DFT results

Zr4TiVN6 (space group Amm2, No. 38) / r²SCAN / formation energy: -1.7 eV/atom